Computed values

polar orthorhombic (Pca21) HfO$_2$ with Sr on 3.12% of the cation sites and compensating vacancies on 1.56% of the O sites, in-plane lattice fixed to the polar phase's (001) plane at -1% biaxial strain, most stable orientation of this phase, one Hf$_{31}$SrO$_{63}$ special quasirandom structure by DFT-PBEsol (remark: not checked against measurements) → energy above the polar Pca2_1 film 0.0 meV per formula unit
polar orthorhombic (Pca21) Hf0.5Zr0.5O2, clamped to the polar phase's (111) plane at -3% biaxial strain, in its own lowest orientation, one quasi-random Hf16Zr16O64 cell by DFT (LDA) (remark: not checked against measurements) → energy above the polar Pca2_1 film -0.7 meV per formula unit
P21/c phase of HfO$_2$, film constrained in plane to the (101) net of the polar phase, biaxially strained by -2%, in its own energetically favored orientation by DFT (r2SCAN) (remark: not checked against measurements; the monoclinic phase is strongly distorted) → energy above the polar Pca2_1 film 6.2 meV per formula unit